Simulation summary

## Si3C2Ge in Pmn21, (100) surface, 9.3 Å film
HSE06 results
EA: 4.59 eV

## InGa2P3 in C2/m, (100) surface, 6.0 Å film
LDA results
EA: 4.32 eV